DFT results

compound  space group  system  functional  calculated direct gap E<sub>g</sub>,dir [eV]
V<sub>2</sub>MgS<sub>4</sub>  Pnnm, orthorhombic  in the MgNb<sub>2</sub>S<sub>4</sub> lattice  SOGGA  0.664